First-principles data

| formula | case | functional | remark | result |
|---|---|---|---|---|
| bare Ru(0001) | reaction HfCpCl3 → Hf(C5H5)Cl2* + Cl* (HfCpCl3 = trichloro(cyclopentadienyl)hafnium) at a full inhibitor layer of acetylacetone (enol) (bound by Hacac → C5H7O2* + ½ H2; 2.5 per nm²), less one molecule per cell,, 1.57 nm² cell | r2SCAN+rVV10 | an unconfirmed saddle; the inhibitors move aside, over an unknown barrier | r‡(Hf–Cl) for the reacting atoms 3.03 Å; r‡(Hf–Ru) for the reacting atoms 2.84 Å; r‡(Cl–Ru) for the reacting atoms 2.49 Å |
| bare W(110) | reaction HfCl4 → HfCl3* + Cl* at a full inhibitor layer of HCOOH (bound by HCOOH → CHO2* + ½ H2; 7.4 per nm²), less one molecule per cell,, 1.48 nm² cell | r2SCAN+rVV10 | - | r‡(Hf–Cl) for the reacting atoms 2.94 Å; r‡(Hf–W) for the reacting atoms 4.31 Å; r‡(Cl–W) for the reacting atoms 2.49 Å |